First-principles data

1. TmTl2NaF6 (C2/m): r2SCAN shifted to the HSE06 gap (remark: 4f levels left out) direct-transition absorption onset at α = 1 × 10⁴ cm⁻¹ 5.57 eV, computed E_onset − Eg 0.01 eV, direct-transition absorption onset at α = 10 × 10⁴ cm⁻¹ 5.80 eV, α_direct at λ = 589 nm 0.00 per μm, η_max of an ideal 0.5 μm thick solar cell (direct transitions only) 0.0 %
2. Tl2KCs3Br6 (C2/m): r2SCAN+rVV10 electron effective mass in a direction tilted 5 degrees from the a axis 0.54 m_e, electron effective mass me* along the b direction 0.55 m_e, me* at 5° from the ab-plane normal 0.91 m_e
3. D024 ZrPt3 (P63/mmc): DFT-r2SCAN average Bader charge of Zr 1.97 e, average Bader charge of Pt -0.66 e
4. Pd2SbO6 (P42/mnm): DFT-r2SCAN average Bader charge of Pd 1.50 e, average Bader charge of Sb 2.99 e, average Bader charge of O -1.00 e
5. AlPdNb (I4mm): DFT-r2SCAN nearest-neighbour Pd–Al distance 2.58 Å, nearest-neighbour Nb–Al distance 2.81 Å
6. CsC4O2N2H3S (C2/m): DFT-r2SCAN computed volume deformation potential of the minimum direct band gap 2.26 eV, bulk modulus B 10.0 GPa
7. Pt3La5 (P63/mcm): DFT-r2SCAN nearest-neighbour La–Pt distance 2.94 Å
8. Zr3TiIn2 (Cmmm): DFT-r2SCAN stiffness coefficient c11 123 GPa, stiffness coefficient c12 77.3 GPa, stiffness coefficient c13 94.4 GPa, stiffness coefficient c22 134 GPa, stiffness coefficient c23 82.9 GPa, stiffness coefficient c33 128 GPa
9. PtY3Na3O8 (R-3m): DFT-r2SCAN SOC-corrected cohesive energy 5.46 eV/atom
10. InPt6Zr (P4/mmm): DFT-r2SCAN lightness (L*) 81, CIELAB a* 3, CIELAB b* (+ yellow, − blue) -4, C* value in CIELAB color space 5
11. BeHgS2 (Pmn21): DFT-r2SCAN formation energy -0.65 eV/atom
12. C15H12O2 (P21): r2SCAN+rVV10 stiffness coefficient c44 5.2 GPa, stiffness coefficient c55 3.5 GPa, stiffness coefficient c66 8.3 GPa, stiffness coefficient c15 0.2 GPa, stiffness coefficient c25 1.2 GPa, stiffness coefficient c35 -0.9 GPa
13. Sn2Sr2BaNa2 (R-3m): DFT-r2SCAN electric field gradient Vzz at Sn 2.54 ×10²¹ V/m², Sn quadrupolar asymmetry parameter ηQ 0.00
14. TaHf3Sc2N6 (C2/m): DFT-r2SCAN absorptive part of the interband relative permittivity at 3 eV 0.98, absorptive part of the interband relative permittivity at 5 eV 4.0
15. EuIr2P2 (P3221), 193Ir Mössbauer spectrum: DFT-r2SCAN average isomer shift relative to Ir metal -0.04 mm/s
16. Ag3Cr2TiSe6 (C2/m): DFT-r2SCAN electric field gradient Vzz at Cr 0.52 ×10²¹ V/m², Cr quadrupolar asymmetry parameter ηQ 0.44, absolute value of eQV_zz/h at the chromium nucleus 1.88 MHz, highest zero-field quadrupole resonance frequency of the Cr nuclei 0.969 MHz, electric field gradient Vzz at Ti 6.59 ×10²¹ V/m², Ti quadrupolar asymmetry parameter ηQ 0.75
17. Ca2Ni3PdSn4 (P-4m2): DFT-r2SCAN (ρλ)_max (worst transport axis) 28.5 ×10⁻¹⁶ Ω m²
18. NpPd3Fr2S6 (Fmmm): r2SCAN+rVV10 net magnetic moment μ 0.00 Bohr magnetons per atom
19. AmTl9Se6 (I4/m): r2SCAN+rVV10 maximum integrated spin magnetization within an atomic sphere 6.01 Bohr magnetons
20. TaMn2B4 (Immm): DFT-r2SCAN ⟨V_Bader⟩(Ta) 10.7 Å3, ⟨V_Bader⟩(Mn) 9.3 Å3, ⟨V_Bader⟩(B) 8.1 Å3
21. PtZnO3 (R-3): DFT-r2SCAN nearest-neighbour Zn–O distance 1.98 Å, nearest-neighbour Pt–O distance 2.01 Å
22. Ga4NbO8 (C2/m): DFT-r2SCAN bulk modulus K 165 GPa
23. Zr6GeTe2 (P-62m): DFT-r2SCAN absorptive part of the interband relative permittivity at 0.5 eV 66, absorptive part of the interband relative permittivity at 0.75 eV 41, absorptive part of the interband relative permittivity at 1 eV 25, absorptive part of the interband relative permittivity at 1.25 eV 31, absorptive part of the interband relative permittivity at 1.5 eV 36, absorptive part of the interband relative permittivity at 2 eV 29
24. K2Rb3IO6 (C2/m): DFT-r2SCAN occupation n_4p per Rb atom 5.9, DOS-weighted average of E − E_VBM over occupied Rb 4p states -10.34 eV, occupation n_3p per K atom 6.0, DOS-weighted average of E − E_VBM over occupied K 3p states -12.11 eV, occupation n_5p per I atom 1.5, DOS-weighted average of E − E_VBM over occupied I 5p states -5.30 eV